Computed values

Formula  Space group  Method  Remark  Result
intermetallic La2Pt2Sn  No. 127  DFT (r2SCAN)  -  ratio of absorption cross-section to particle volume for a small sphere suspended in water at wavelengths of 400 to 700 nm 16 μm²/μm³; ratio of absorption cross-section to particle volume for a small sphere suspended in water at wavelengths of 700 to 1350 nm 7.2 μm²/μm³
yttrium nickel germanide (YNi2Ge2)  No. 139  DFT (r2SCAN)  -  ρλ product along the least favorable axis 12.4 ×10⁻¹⁶ Ω m²
intermetallic Au5In3  No. 65  DFT (r2SCAN)  -  average net Bader charge per Au atom -0.48 e; average net Bader charge per In atom 0.81 e
magnesium silicide (Mg3Si2)  No. 96  DFT (r2SCAN)  -  wavelength at the reflectance minimum 630 nm; dip reflectance 61 %
HfMnZn4  F-43m  DFT (r2SCAN)  -  Fermi-level density of states g(E_F) in the presence of SOC 0.41 per eV per atom; atomization energy per atom with SOC 2.67 eV atom⁻¹
Sc4BiSb2Te  P2/m  r2SCAN+rVV10  -  bandgap calculated with spin–orbit coupling (SOC) 0.00 eV
barium nickel arsenide (BaNi4As2)  No. 166  DFT (r2SCAN)  -  incompressibility 108 GPa
intermetallic La3Zn9Ga2  No. 71  DFT (r2SCAN)  metallic, and in good metals electrons carry most of the heat  bulk/shear modulus ratio 2.32; longitudinal acoustic velocity 3.98 km s⁻¹; transverse speed of sound 2.08 km s⁻¹; v_m 2.33 km s⁻¹; Debye temperature θ_D 257 K; lower limit of lattice thermal conductivity 0.62 W/(m K)
lanthanum titanium palladium antimonide (La2TiPd3Sb4)  No. 115  DFT (r2SCAN)  metallic, and in good metals electrons carry most of the heat  bulk/shear modulus ratio 3.72; longitudinal acoustic velocity 4.00 km s⁻¹; transverse speed of sound 1.78 km s⁻¹; v_m 2.01 km s⁻¹; Debye temperature θ_D 209 K; lower limit of lattice thermal conductivity 0.51 W/(m K)
Sr2InGa  P4/mmm  DFT (r2SCAN)  -  D(E_F) 0.22 per eV per atom
LaRhSb  P63/mmc  r2SCAN+rVV10  -  ε′(633 nm) 0.65; Im(ε) at 633 nm 12
intermetallic Nd2Tl  No. 194  DFT (r2SCAN)  -  ratio of absorption cross-section to particle volume for a small sphere suspended in water at wavelengths of 400 to 700 nm 16 μm²/μm³; ratio of absorption cross-section to particle volume for a small sphere suspended in water at wavelengths of 700 to 1350 nm 5.8 μm²/μm³
CuNb2O6  C2  DFT (r2SCAN)  -  formation enthalpy -2.39 eV atom⁻¹
Sr4GeP  No. 123  DFT (r2SCAN)  -  L* 61; CIE 1976 a* coordinate 3; CIELAB b* -3; chroma (C*_ab) 4
B1 lutetium nitride  -  DFT (r2SCAN)  -  elastic tensor component C11 391 GPa; elastic tensor component C12 83.4 GPa; elastic tensor component C44 155 GPa
magnesium palladium arsenide (MgPd7As2)  No. 139  DFT (r2SCAN)  -  ε_2^inter(0.5 eV) 60; ε_2^inter(0.75 eV) 40; ε_2^inter(1 eV) 36; ε_2^inter(1.25 eV) 28; ε_2^inter(1.5 eV) 26; ε_2^inter(2 eV) 18